DFT results

At the DFT (PBEsol) level, Ag2In4Ni2Bi3Sb (space group C2, No. 5) (remark: doubtful: the cell and its end members may not have kept one structure) shows an energy of mixing ΔE_mix (reference states: AgIn2NiBi2 and AgIn2NiSb2, both in space group F222) of -1.809 meV atom⁻¹.
According to DFT (r2SCAN), Ag2In4Ni2BiSb3 (space group C2, No. 5) (remark: doubtful: the cell and its end members may not have kept one structure) has an energy of mixing ΔE_mix (reference states: AgIn2NiBi2 and AgIn2NiSb2, both in space group F222) of -9.415 meV atom⁻¹.